DFT results

Compound  Space group  Theory  Remark  Result
Ni3Pt2(01-1) slab  P-1  PET-MAD, on structures that it relaxed and DFT didn't  on (01−1), next to Ni  barrier to splitting gaseous CO by a learned potential, which relaxed the structures 0.63 eV; barrier to splitting adsorbed CO by a learned potential, which relaxed the structures 3.04 eV; transition-state energy for splitting CO by a learned potential, which relaxed the structures 0.63 eV
W2B(001) slab  I4/mcm  PET-MAD, on structures that it relaxed and DFT didn't  on the W side of (001), with the saddle 2.25 eV below the gas  barrier to splitting gaseous CO by a learned potential, which relaxed the structures 0.00 eV